{"compound": "InF3(01-12) slab", "system": "ligand transfer F* + Si(CH3)3(NMe2) → NMe2* + SiF(CH3)3, which hands NMe2 to a top In atom (originally bonded to 6 F), 1.17 nm² cell", "method": "r²SCAN+rVV10", "r(N-In) at the TS, bond formed [Å]": 2.23, "r(Si-F) at the TS, bond formed [Å]": 1.97, "silicon-nitrogen distance in the transition-state geometry, for the bond that breaks [Å]": 2.04, "fluorine-indium distance in the transition-state geometry, for the bond that breaks [Å]": 3.04, "lower bound on the magnitude of the transition-state imaginary frequency [cm⁻¹]": 41}